Computed values

crystal  system  functional  remark  result
amorphous ternary oxide containing gallium and zinc in a mole ratio of 1 to 1  Ga atom (with a share of the trapped electrons; neighbours O at 1.87, 1.93 and 1.98 Å; nearest metal Ga at 2.47 Å; 1.66 Å from the defect) at an O vacancy holding one H (charge -1; as H on metal; the missing O was bonded to 2 Ga and 2 Zn; nearest metals Ga at 1.1 Å, Ga at 1.7 Å, Zn at 2.3 Å, Zn at 2.4 Å and Zn at 3.5 Å)  LAK ΔSCF on r2SCAN geometries  not checked against measurements; a learned potential made the glass; metals trap two of the electrons; without the cell's charged background, about 0.2 eV higher per unit of positive charge  core-level Ga 2p binding-energy shift (relative to its element's mean in the defect-free film) -0.35 eV
GaAs  Si dopant on a Ga site adjacent to a C dopant on an As site, charge 0, atom: Ga with 1 C at 2.10 Å and 3 As at 2.50 to 2.53 Å, 2.1 Å from the defect  r2SCAN ΔSCF  such values missed their lab check, which had only other elements; one k-point can split like atoms by about 0.3 eV  core-level Ga 2p binding-energy shift (relative to the perfect crystal) 0.03 eV; initial-state part of the Ga 2p shift (relative to the perfect crystal) -0.04 eV; final-state (screening) part of the Ga 2p shift (relative to the perfect crystal) 0.07 eV
amorphous ternary oxide containing gallium and zinc in a mole ratio of 2 to 1  Ga atom (with a share of the trapped electrons; neighbours O at 1.87, 1.91 and 2.01 Å; nearest metal Ga at 2.43 Å; 1.79 Å from the defect) at an O vacancy (charge 0; the missing O was bonded to 2 Ga and 2 Zn; nearest metals Ga at 1.6 Å, Ga at 1.8 Å, Zn at 2.5 Å, Zn at 2.6 Å and Zn at 2.8 Å)  LAK ΔSCF on r2SCAN geometries  not checked against measurements; a learned potential made the glass  core-level Ga 2p binding-energy shift (relative to its element's mean in the defect-free film) -0.16 eV
non-crystalline SiO2 layer over a non-crystalline InGaZnO4 underlayer  Ga atom (bonded to 3 O at 1.83 to 1.89 Å and 1 N at 1.91 Å; bonded to the added N; 2.7 Å into the amorphous InGaZnO4 from the interface) at an O vacancy with added N (charge 0; spin moment 1 μB; 1.3 Å into the amorphous InGaZnO4 from the interface) in a stack  r2SCAN ΔSCF on HSE06 geometries  atoms' shifts narrowly missed their lab check; one small model of the interface; the mean of any spin-split line  core-level Ga 2p binding-energy shift (relative to the mean line inside the amorphous InGaZnO4 without the defect) -0.27 eV
amorphous ternary oxide containing indium and gallium in a mole ratio of 3 to 1  Ga atom (neighbours O at 1.78, 1.83, 1.84 and 1.93 Å; nearest metal In at 3.02 Å), pristine, quenched model 6  LAK ΔSCF on r2SCAN geometries  not checked against measurements; a learned potential made the glass  core-level Ga 2p binding-energy shift (relative to its element's mean in the defect-free film) -0.01 eV
a-InGaZnO (In:Ga:Zn = 4:1:1)  Ga atom (neighbours O at 1.83, 1.89 and 1.91 Å; H at 1.60 Å; nearest metal Zn at 2.84 Å; 1.6 Å from the defect) at interstitial H (charge -1; as H on metal; nearest metals Ga at 1.6 Å, Zn at 1.8 Å, In at 2.5 Å, Zn at 2.7 Å and Ga at 3.1 Å)  HSE06 ΔSCF on r2SCAN geometries  not checked against measurements; a learned potential made the glass; usually not the lowest form at this charge; includes a lasting rearrangement of the glass; without the cell's charged background, about 0.2 eV higher per unit of positive charge  core-level Ga 2p binding-energy shift (relative to its element's mean in the defect-free film) -0.03 eV
amorphous In-Ga oxide (In:Ga = 2:1)  metal with a share of the trapped electrons at an O vacancy holding one H (charge -1; with two electrons trapped on metals)  r2SCAN ΔSCF  not checked against measurements; a learned potential made the glass; without the cell's charged background, about 0.2 eV higher per unit of positive charge; most sites may ionize in a larger cell; some sites aren't minima in HSE06; some sites include a lasting rearrangement of the glass; most sites are probably less stable than at charge +1  core-level Ga 2p binding-energy shift (relative to its element's mean in the defect-free film, mean over 16 sites where that is Ga) -0.56 eV; core-level Ga 2p binding-energy shift (relative to its element's mean in the defect-free film, lowest of 16 sites where that is Ga) -0.91 eV; core-level Ga 2p binding-energy shift (relative to its element's mean in the defect-free film, highest of 16 sites where that is Ga) -0.30 eV; core-level Ga 2p binding-energy shift (relative to its element's mean in the defect-free film, mean over the 11 sites where it's bonded to 3 O) -0.54 eV; core-level Ga 2p binding-energy shift (relative to its element's mean in the defect-free film, mean over the 4 sites where it's bonded to 4 O) -0.59 eV; core-level In 3d binding-energy shift (relative to its element's mean in the defect-free film, mean over 26 sites where that is In) -0.41 eV
amorphous ternary oxide containing indium and gallium in a mole ratio of 1 to 5  Ga atom (neighbours O at 1.93, 1.97, 1.98 and 2.00 Å; H at 1.62 Å; nearest metal Ga at 2.99 Å; 1.62 Å from the defect) at an O vacancy with one H 3.2 Å away (charge -1; as H on metal; the missing O was bonded to 3 Ga; the metals nearest to the vacant site are Ga at 1.6 Å, In at 1.8 Å, Ga at 2.1 Å, Ga at 3.1 Å and Ga at 3.4 Å)  r2SCAN ΔSCF  not checked against measurements; a learned potential made the glass; metals trap two of the electrons, and in HSE06 such forms are almost never as stable as charge +1; without the cell's charged background, about 0.2 eV higher per unit of positive charge  core-level Ga 2p binding-energy shift (relative to its element's mean in the defect-free film) 0.11 eV
epitaxial Al0.25Ga0.75N constrained to the in-plane lattice of its GaN(0001) substrate  Ga atom (bonded to 1 H at 1.83 Å and 4 N at 1.97 to 2.03 Å; bonded to the added H; 6.1 Å into the GaN from the interface at the Ga face (0001) of GaN) at interstitial H (charge -1; 5.5 Å into the GaN from the interface at the Ga face (0001) of GaN) in a stack  PBEsol ΔSCF on HSE06 geometries  atoms' shifts narrowly missed their lab check; one small model of the interface; the alloy is an ordered stand-in  core-level Ga 2p binding-energy shift (relative to the same atom without the defect) -0.67 eV; final-state (screening) part of the Ga 2p shift (relative to the same atom without the defect) -0.02 eV
amorphous In-Ga-Zn oxide (In:Ga:Zn = 1:4:1)  Ga atom (neighbours O at 1.84, 1.85 and 1.86 Å; H at 1.67 Å; nearest metal Zn at 2.94 Å; 1.67 Å from the defect) at an O vacancy holding one H (charge +1; as H on metal; the missing O was bonded to 3 Ga; nearest metals Ga at 1.7 Å, Ga at 1.9 Å, Ga at 2.4 Å, Ga at 3.6 Å and Ga at 3.8 Å)  r2SCAN ΔSCF  not checked against measurements; a learned potential made the glass; without the cell's charged background, about 0.2 eV higher per unit of positive charge  core-level Ga 2p binding-energy shift (relative to its element's mean in the defect-free film) 0.36 eV
Al2SiO5 film on the GaN(0001) substrate  Ga atom (bonded to 3 N at 1.91 to 1.94 Å and 1 Cl at 2.19 Å; bonded to the added Cl; 1.1 Å into the GaN from the interface at the Ga face (0001) of GaN) at a Ga dangling bond (backed by three N) with added Cl (charge 0; 0.1 Å into the GaN from the interface at the Ga face (0001) of GaN) in a stack  r2SCAN ΔSCF on HSE06 geometries  atoms' shifts narrowly missed their lab check; one small model of the interface; includes a wider rearrangement of the stack  core-level Ga 2p binding-energy shift (relative to the same atom without the defect) 0.72 eV
amorphous ternary oxide containing indium and gallium in a mole ratio of 1 to 2  Ga atom (neighbours O at 1.84, 1.85, 1.88, 1.95 and 2.07 Å; nearest metal Ga at 2.84 Å), pristine, quenched model 4  HSE06 ΔSCF on r2SCAN geometries  not checked against measurements; a learned potential made the glass  core-level Ga 2p binding-energy shift (relative to its element's mean in the defect-free film) -0.20 eV